r2SCAN+rVV10 with HSE06 band edges gives C2/m Gd3BiO3(100) on F-43m TiCoSb(110) (remark: 4f levels left out) a valence offset (film less substrate) of 0.964 eV and a conduction offset (film less substrate) of 0.185 eV.

HSE06+SOC gives the junction between Al0.625In0.375P and MgSe0.3125S0.6875, (110) orientation, at the in-plane lattice constant of GaAs a hole barrier from the first layer into the second of 1.50 eV, a theoretical first layer's gap of 2.19 eV and a theoretical second layer's gap of 3.99 eV.